DFT results

The Ti–C complex (Ti(Al)–C(N)) in wurtzite AlN (P63mc, #186) (charge +1, spin 1/2, about C3v symmetry, nucleus: N with 4 Al at 1.89 to 1.90 Å, 3.0 Å from the atom with the most spin, mean of 3 alike) was studied in r2SCAN on HSE06 geometries, where its C_Q(¹⁴N) equals 0.36 MHz and its N↑ − N↓ in the atom's Voronoi cell equals 0.056 electrons.